| Crystal | Space group | System | Theory | Calculated VBM–CBM gap [eV] | measured |
|---|---|---|---|---|---|
| lithium nitride | Pm-3m, cubic | - | DFT-HSE06 | 1.8 | Li3N (P6/mmm): band gap = 2.2 eV (300 K) |
| MoSr3O6 | C2/m, monoclinic | P = 10 GPa | GW (G0W0@r²SCAN) | 4.0 | - |
| Al4Au3La2Ge | P-4m2, tetragonal | - | HSEsol+SOC | 0.0 | - |
| CdPb2Te3 | I4/mmm, tetragonal | - | DFT (LDA) | 0.0 | - |
| BaCdBiF | P4/nmm | on the lattice of BaMgBiF | BLYP | 0.2 | - |
| SnHgPb2S4 | Pmm2, orthorhombic | - | DFT-HSE06 | 0.0 | - |
| Sr2Zn3Ge5 | P-4m2 | - | WC | 0.0 | - |
| AlHf2NbO8 | I-4m2 | -2.4% biaxial strain in the (001) plane | HLE17 | 2.4 | - |
| C2H6IBi | Pbca, orthorhombic | - | rVV10 | 2.5 | - |
| Pt7Co | Fm-3m | on the lattice of Ru7Co | DFT-HSE06 | 0.0 | - |
| TiZrPb2N4 | P4mm, tetragonal | - | DFT-HSE06 | 1.1 | - |
| Ni4CoMn3 | P4/mmm, tetragonal | biaxially strained by +1.5% in the (001) plane | DFT-PBEsol | 0.0 | - |
| Ga3AgAsPSe2 | P2, monoclinic | ordered variant in Pmm2 | M11 | 5.6 | - |
| NaMnO2 | P2/c | +1.5% uniaxial strain along [001] | DFT-HSE06 | 3.5 | - |
| BiCdZn3 | P2_1/m, monoclinic | - | AM05 | 0.0 | - |
| Bi2Si3O9 | P6_3/m, hexagonal | uniaxial strain ∥ [1-100]: -1.2% | M11 | 10.6 | - |